Formula  Space group  Case  Functional  Formation energy [eV]
ordered Hf0.6Zr0.2Ti0.2N  #160  neutral point defect V(N) (site 2 of 5), 40-atom cell, from the pure elements  r²SCAN  3.6
ordered Mg0.5Zn0.5Ga2O4  #160  neutral point defect V(O) (next to 3 Ga and 1 Mg), 28-atom cell, from the pure elements  GGA-PBEsol  4.7